{"compound": "As2 O4 Sn1", "space_group": "P21/c", "method": "r²SCAN", "rms displacement along one axis at 0 K (Sn) [Å]": 0.042, "rms displacement along one axis at 0 K (As) [Å]": 0.044, "rms displacement along one axis at 0 K (O) [Å]": 0.066}
{"compound": "Ba3V2O8", "space_group": "R-3m", "method": "r²SCAN", "rms displacement along one axis at 0 K (Ba) [Å]": 0.040, "rms displacement along one axis at 0 K (V) [Å]": 0.039, "rms displacement along one axis at 0 K (O) [Å]": 0.068}